DFT results

## monoclinic hafnium sulfide HfS3 [P2_1/m]
TASK results
hole mass (harmonic mean over directions): 0.952 m_e